a Ga vacancy with added H near the interface of Al2O3 on As-terminated In0.5Ga0.5As(001), 5.4 Å into the In0.5Ga0.5As from interface 1, the upper As-terminated (001) face of In0.5Ga0.5As against Al2O3
functional: hybrid DFT (HSE06)
remark: one site in one model; this method missed its lab check
isotropic As-75 hyperfine coupling of the atom with the most spin (charge state -1): 314.8 MHz